Compound	Functional	Remark	r_min(Ge–C), leaving ligand, reactant [Å]	Maximum Ge-C distance to the leaving ligand in the reactant [Å]	Total Wiberg-Mayer bond order to the leaving ligand	q_Bader(LG), reactant (LG = leaving group) [e]	Electronic dissociation energy to unrelaxed fragments [kJ/mol]
gas-phase reaction GeCl2(C2H4) → GeCl2 + C2H4	PBE0-D3(BJ)	a ligand is only loosely held	2.720	2.878	0.31	0.09	39